| formula | case | method | remark | (0/-2) CTL below the CBM [eV] | (0/-1) CTL below the CBM [eV] | (-1/-2) CTL below the CBM [eV] |
|---|---|---|---|---|---|---|
| interstitially incorporated O2 molecule in amorphous InGaZnO4 prepared by melt quenching at 3 K/ps | site: beside a void, form at q = 0: triplet O2, metal bonds: none on either O | DD-PBE0 | a learned potential made the glass; not checked against measurements, and a related check on crystals missed; one site in one model; includes a lasting rearrangement of the glass | 0.65 | 0.78 | 0.53 |